First-principles data

tetragonal VCrFe₄Pt₁₈ (I4/mmm) / r2SCAN (remark: not the ground state) / electronic density of states near the Fermi level (within about 0.4 eV) 0.807 states/eV per atom / spin polarization near the Fermi level -1.45 % / max. atomic spin moment m_s 3.616 μB
orthorhombic Ru₃CoAgAl₄ (Fmm2) / SevenNet-l3i5 (machine-learned potential) / mean atomic volume 14.2 A^3/atom